DFT results

compound	system	functional	remark	shortest distance from the molecule's Hf to an inhibitor's H [Å]	height of the precursor's Hf above the undisturbed layer's top heavy atom [Å]	net Bader charge of the adsorbed molecule [e]
pristine Co(0001)	tetrakis(dimethylamido)hafnium adsorbed on a full inhibitor layer of ethanol (bound by EtOH → C2H5O* + ½ H2; 5.4 per nm²), less one molecule per cell,, 1.47 nm² of surface per supercell	r2SCAN+rVV10	the reference layer relaxed to a lower form	3.05	3.6	0.02
OH-terminated wz-CoO(0001), 5.7 bridge-bonded OH per nm², a model for cobalt's native oxide	tetrakis(dimethylamido)hafnium adsorbed on a full inhibitor layer of butanethiol (bound by BuSH + OH* → C4H9S* + H2O; 5.7 per nm²), 1.40 nm² of surface per supercell	r2SCAN+rVV10	-	3.37	4.0	0.02
pristine Cu(111)	(cyclopentadienyl)tris(dimethylamido)hafnium adsorbed on a full inhibitor layer of methanethiol (bound by MeSH → CH3S* + ½ H2; 6.1 per nm²), 1.48 nm² of surface per supercell	r2SCAN+rVV10	-	2.98	3.6	0.01
bare Ru(0001)	tetrakis(dimethylamido)hafnium adsorbed on a full inhibitor layer of (dimethylamino)trimethylsilane (bound by SiMe3(NMe2) → SiC5H14N* + ½ H2; 1.9 per nm²), 1.57 nm² cell	r2SCAN+rVV10	-	3.33	2.7	0.01
amorphous HfO2 with 6.7 OH per nm²	HfCl4 adsorbed on a full inhibitor layer of ethanol (bound by EtOH + OH* → C2H5O* + H2O; 5.9 per nm²), 1.19 nm² cell	r2SCAN+rVV10	one patch of a glass that a learned potential made	2.85	-0.2	0.01
hydroxylated ZrO₂(1̄11) in the monoclinic phase, with 4.5 bridging OH/nm²	HfCl4 adsorbed on a full inhibitor layer of butylphosphonic acid (bound by BuPO3H2 + OH* → PC4H10O3* + H2O; 4.5 per nm²), less one molecule per cell,, 1.33 nm² of surface per supercell	r2SCAN+rVV10	a better pose may have been missed; the reference layer relaxed to a lower form	2.70	-1.3	0.02
bare Mo(110)	HfCl4 adsorbed on a full inhibitor layer of ethanol (bound by EtOH → C2H5O* + ½ H2; 5.9 per nm²), less one molecule per cell,, 1.54 nm² cell	r2SCAN+rVV10	it binds more strongly between the inhibitors; its electronic state is in doubt; the reference layer relaxed to a lower form	2.88	3.1	-0.11
pristine W(110)	HfCl4 adsorbed on a full inhibitor layer of ethanol (bound by EtOH → C2H5O* + ½ H2; 6.7 per nm²), less one molecule per cell,, 1.48 nm² of surface per supercell	r2SCAN+rVV10	it binds more strongly between the inhibitors; the reference layer relaxed to a lower form	2.86	2.8	-0.05